Calculated properties

Y2Sc3AlN6 [C2/m], (010) surface, 9.7 Å film
functional: LDA
remark: doubtful: it includes the strain energy of another functional's geometry
surface energy: 2.58 J m-2

TaTiAl8 (110) surface [P2/m], 5.1 Å film
functional: EAM (force field)
surface energy: 1.09 J m-2

hcp Ag [P63/mmc], (0001) surface, 9.5 Å film
functional: LDA
surface energy: 1.14 J m-2
observed: Ag (Fm-3m): mean surface energy 1.14 J/m²

B1 CsCl (001) surface, 13.8 Å film
functional: r²SCAN+D3(BJ)
remark: doubtful: it includes the strain energy of another functional's geometry
surface energy: 0.15 J m-2